First-principles data

According to SevenNet-0 (machine-learned potential), a neutral O vacancy (site 7 of 8) in monoclinic GeO8Si2Sn (space group #6) (48-site supercell, all Δμ = 0 relative to the elemental phases) has an E_f of 3.54 eV.

According to PBE, a neutral Ir-on-Zr antisite in ZrTaIr2Si2 (space group Pmn21) (24-atom cell, from the pure elements) has an E_f of 2.47 eV.

At the WC level, a neutral Ti vacancy in orthorhombic O4TiV (space group #65) (24-site supercell, all Δμ = 0 relative to the elemental phases) (remark: doubtful: it includes the strain energy of another functional's geometry) shows an E_f of 8.07 eV.

At the optB88-vdW level, a neutral Y-on-Ti antisite in YTiGe (space group P4/nmm) (24-atom cell, from the pure elements) (remark: doubtful: it includes the strain energy of another functional's geometry) shows an E_f of 0.93 eV.

According to rev-vdW-DF2, a neutral In self-interstitial in tetragonal InN2Y (space group #123) (32-site supercell, all Δμ = 0 relative to the elemental phases) (remark: doubtful: it includes the strain energy of another functional's geometry) has an E_f of 7.35 eV.

At the r2SCAN level, a neutral Ge-on-Si antisite (site 4 of 7) in orthorhombic ordered Sn0.2Ge0.1Si0.7 (space group #44) (30-site supercell, all Δμ = 0 relative to the elemental phases) shows an E_f of -0.02 eV.

At the revTPSS level, a neutral O self-interstitial in ilmenite-type zinc metatitanate (40-site supercell, all Δμ = 0 relative to the elemental phases) (remark: doubtful: it includes the strain energy of another functional's geometry) shows an E_f of 1.88 eV.

According to PET-OMat-S (machine-learned potential), a neutral Ga interstitial in Ga4PAs3 (space group R3m) (32-atom cell, from the pure elements) has an E_f of 2.55 eV.

At the SevenNet-0 (machine-learned potential) level, a neutral N vacancy in MAX-phase AlNTi2 (32-site supercell, all Δμ = 0 relative to the elemental phases) shows an E_f of 4.38 eV.

At the PBE level, a neutral As vacancy in In4Sb3As (space group P-43m) (32-atom cell, from the pure elements) shows an E_f of 2.36 eV.

According to rev-vdW-DF2, a neutral Ge interstitial in hexagonal Ge2Bi2Te5 (space group P-3m1) (36-atom cell, from the pure elements) has an E_f of 1.80 eV.

According to SevenNet-l3i5 (machine-learned potential), a neutral Cr vacancy in CrPS4 (space group C2/m) (36-atom cell, from the pure elements) (remark: doubtful: it includes the strain energy of another functional's geometry) has an E_f of 3.28 eV.

At the MACE-MPA-0+D3(BJ) (machine-learned potential) level, a neutral Zn-on-Se antisite in monoclinic H4N2SeZn (space group #4) (32-site supercell, all Δμ = 0 relative to the elemental phases) shows an E_f of 3.14 eV.

At the PBE+D3(BJ) level, a neutral P-on-Ga antisite in zinc blende gallium monophosphide (P-rich environment, 32 atoms per supercell) (remark: doubtful: it includes the strain energy of another functional's geometry) shows an E_f of 2.04 eV.

At the RPBE level, a neutral Si-on-W antisite in tetragonal WSi2 (space group I4/mmm) (under -3.6% of biaxial strain in the (001) plane, 27-atom cell, W-rich) shows an E_f of 4.94 eV.

At the PW91 level, a neutral P vacancy (site 3 of 3) in hexagonal ordered Ta0.4Nb0.6P (space group #187) (30-site supercell, all Δμ = 0 relative to the elemental phases) (remark: doubtful: it includes the strain energy of another functional's geometry) shows an E_f of 3.58 eV.